DFT results

[r2SCAN] Pt₆Cu₅Ga intermetallic (Immm): volume-specific absorption cross-section σ_abs/V of a small sphere in H₂O (400–700 nm) = 17 μm²/μm³, volume-specific absorption cross-section σ_abs/V of a small sphere in H₂O (700–1350 nm) = 4.9 μm²/μm³
[r2SCAN] Ni5Zn2Si (I4/mmm): volume-specific absorption cross-section σ_abs/V of a small sphere in H₂O (400–700 nm) = 21 μm²/μm³, volume-specific absorption cross-section σ_abs/V of a small sphere in H₂O (700–1350 nm) = 4.1 μm²/μm³
[r2SCAN] strontium rhodium gallium antimonide (Sr₂Rh₄GaSb₃) (P4̄m2): volume-specific absorption cross-section σ_abs/V of a small sphere in H₂O (400–700 nm) = 28 μm²/μm³, volume-specific absorption cross-section σ_abs/V of a small sphere in H₂O (700–1350 nm) = 6.3 μm²/μm³
[r2SCAN] Zr₅W intermetallic (Cm): volume-specific absorption cross-section σ_abs/V of a small sphere in H₂O (400–700 nm) = 15 μm²/μm³, volume-specific absorption cross-section σ_abs/V of a small sphere in H₂O (700–1350 nm) = 4.8 μm²/μm³
[r2SCAN] Fe₃Co intermetallic (Cmme): volume-specific absorption cross-section σ_abs/V of a small sphere in H₂O (400–700 nm) = 16 μm²/μm³, volume-specific absorption cross-section σ_abs/V of a small sphere in H₂O (700–1350 nm) = 5.7 μm²/μm³
[r2SCAN] platinum indium antimonide (Pt₉InSb₂) (P4/mmm): volume-specific absorption cross-section σ_abs/V of a small sphere in H₂O (400–700 nm) = 8.3 μm²/μm³, volume-specific absorption cross-section σ_abs/V of a small sphere in H₂O (700–1350 nm) = 2.3 μm²/μm³
[r2SCAN+rVV10] barium zinc bismuth antimonide (Ba₃Zn₂Bi₂Sb₂) (C2/m): volume-specific absorption cross-section σ_abs/V of a small sphere in H₂O (400–700 nm) = 9.3 μm²/μm³, volume-specific absorption cross-section σ_abs/V of a small sphere in H₂O (700–1350 nm) = 1.8 μm²/μm³
[r2SCAN] vanadium iron boride (V₂FeB₂) (Immm): volume-specific absorption cross-section σ_abs/V of a small sphere in H₂O (400–700 nm) = 12 μm²/μm³, volume-specific absorption cross-section σ_abs/V of a small sphere in H₂O (700–1350 nm) = 4.4 μm²/μm³
[r2SCAN] Nb₆InSn intermetallic (Pm3̄): volume-specific absorption cross-section σ_abs/V of a small sphere in H₂O (400–700 nm) = 11 μm²/μm³, volume-specific absorption cross-section σ_abs/V of a small sphere in H₂O (700–1350 nm) = 4.4 μm²/μm³
[r2SCAN] W₂Rh₃Zn intermetallic (P4/mmm): volume-specific absorption cross-section σ_abs/V of a small sphere in H₂O (400–700 nm) = 9.8 μm²/μm³, volume-specific absorption cross-section σ_abs/V of a small sphere in H₂O (700–1350 nm) = 4.2 μm²/μm³
[r2SCAN] PdSb (P21/m): volume-specific absorption cross-section σ_abs/V of a small sphere in H₂O (400–700 nm) = 16 μm²/μm³, volume-specific absorption cross-section σ_abs/V of a small sphere in H₂O (700–1350 nm) = 3.4 μm²/μm³
[r2SCAN+rVV10] palladium platinum telluride (PdPtTe₃) (R3̄): volume-specific absorption cross-section σ_abs/V of a small sphere in H₂O (400–700 nm) = 18 μm²/μm³, volume-specific absorption cross-section σ_abs/V of a small sphere in H₂O (700–1350 nm) = 6.2 μm²/μm³
[r2SCAN] FeNiPt2 (P4/mmm): volume-specific absorption cross-section σ_abs/V of a small sphere in H₂O (400–700 nm) = 11 μm²/μm³, volume-specific absorption cross-section σ_abs/V of a small sphere in H₂O (700–1350 nm) = 4.2 μm²/μm³
[r2SCAN] Nb2PtSn (P4/mmm): volume-specific absorption cross-section σ_abs/V of a small sphere in H₂O (400–700 nm) = 17 μm²/μm³, volume-specific absorption cross-section σ_abs/V of a small sphere in H₂O (700–1350 nm) = 4.3 μm²/μm³
[r2SCAN] Y₂FeGa intermetallic (P4/mmm): volume-specific absorption cross-section σ_abs/V of a small sphere in H₂O (400–700 nm) = 14 μm²/μm³, volume-specific absorption cross-section σ_abs/V of a small sphere in H₂O (700–1350 nm) = 6.9 μm²/μm³
[r2SCAN] Sr₂Rh₂Ga₃ intermetallic (C2/m): volume-specific absorption cross-section σ_abs/V of a small sphere in H₂O (400–700 nm) = 20 μm²/μm³, volume-specific absorption cross-section σ_abs/V of a small sphere in H₂O (700–1350 nm) = 7.6 μm²/μm³
[r2SCAN] Ag₉GaAl₂ intermetallic (P4/mmm): volume-specific absorption cross-section σ_abs/V of a small sphere in H₂O (400–700 nm) = 26 μm²/μm³, volume-specific absorption cross-section σ_abs/V of a small sphere in H₂O (700–1350 nm) = 2.0 μm²/μm³
[r2SCAN] hafnium vanadium antimonide (Hf₅VSb₂) (I4/mcm): volume-specific absorption cross-section σ_abs/V of a small sphere in H₂O (400–700 nm) = 13 μm²/μm³, volume-specific absorption cross-section σ_abs/V of a small sphere in H₂O (700–1350 nm) = 4.6 μm²/μm³
[r2SCAN] Y₂Ru₃Al intermetallic (R3̄m): volume-specific absorption cross-section σ_abs/V of a small sphere in H₂O (400–700 nm) = 15 μm²/μm³, volume-specific absorption cross-section σ_abs/V of a small sphere in H₂O (700–1350 nm) = 4.1 μm²/μm³
[r2SCAN] Hf₃PdCu₂Al₃ intermetallic (P6̄2m): volume-specific absorption cross-section σ_abs/V of a small sphere in H₂O (400–700 nm) = 14 μm²/μm³, volume-specific absorption cross-section σ_abs/V of a small sphere in H₂O (700–1350 nm) = 5.3 μm²/μm³
[r2SCAN+rVV10] yttrium scandium antimonide (YScSb) (I4/mmm): volume-specific absorption cross-section σ_abs/V of a small sphere in H₂O (400–700 nm) = 13 μm²/μm³, volume-specific absorption cross-section σ_abs/V of a small sphere in H₂O (700–1350 nm) = 8.5 μm²/μm³
[r2SCAN] Pt2TaGa (P4/mmm): volume-specific absorption cross-section σ_abs/V of a small sphere in H₂O (400–700 nm) = 17 μm²/μm³, volume-specific absorption cross-section σ_abs/V of a small sphere in H₂O (700–1350 nm) = 5.1 μm²/μm³
[r2SCAN] AgAuBi intermetallic (P4/nmm): volume-specific absorption cross-section σ_abs/V of a small sphere in H₂O (400–700 nm) = 16 μm²/μm³, volume-specific absorption cross-section σ_abs/V of a small sphere in H₂O (700–1350 nm) = 2.3 μm²/μm³
[r2SCAN] Pt₆Ag₅ intermetallic (C2/m): volume-specific absorption cross-section σ_abs/V of a small sphere in H₂O (400–700 nm) = 17 μm²/μm³, volume-specific absorption cross-section σ_abs/V of a small sphere in H₂O (700–1350 nm) = 3.4 μm²/μm³